Calculated properties

α-cristobalite SiO<sub>2</sub>(101) surface with 4.9 single silanol groups/nm², reaction O-H* + SiMe2Cl2 → O-SiMe2Cl* + HCl (first ligand exchange), lateral cell size 1.63 nm² / transition-state theory on HSE06-D3(BJ)//r2SCAN+rVV10 (remark: r2SCAN+rVV10 missed its lab check on barriers) / common logarithm of the reaction rate in s⁻¹ per open site under 1 Torr of reactant gas at 100 °C -5.1 / common logarithm of the reaction rate in s⁻¹ per open site under 1 Torr of reactant gas at 200 °C -4.0 / common logarithm of the reaction rate in s⁻¹ per open site under 1 Torr of reactant gas at 300 °C -3.2 / common logarithm of the reaction rate in s⁻¹ per open site under 1 Torr of reactant gas at 400 °C -2.7 / log10(k/s⁻¹) from the adsorbed state at 100 °C -0.7 / log10(k/s⁻¹) from the adsorbed state at 200 °C 2.0
SH/H-terminated Ge(100)-(2×1), one of each per dimer, with all SH groups on the same side of the dimer row, reaction S-H* + TiCl4 → S-TiCl3* + HCl (first ligand exchange), lateral cell area of 1.28 nm² / transition-state theory on HSE06-D3(BJ)//r2SCAN+rVV10 (remark: r2SCAN+rVV10 missed its lab check on barriers) / common logarithm of the barrier-crossing frequency per free site, in s⁻¹, from the gas at 1 Torr and 100 °C -1.3 / common logarithm of the barrier-crossing frequency per free site, in s⁻¹, from the gas at 1 Torr and 200 °C -0.9 / common logarithm of the barrier-crossing frequency per free site, in s⁻¹, from the gas at 1 Torr and 300 °C -0.6 / common logarithm of the barrier-crossing frequency per free site, in s⁻¹, from the gas at 1 Torr and 400 °C -0.4 / log10(k/s⁻¹) from the adsorbed state at 100 °C 2.9 / log10(k/s⁻¹) from the adsorbed state at 200 °C 5.0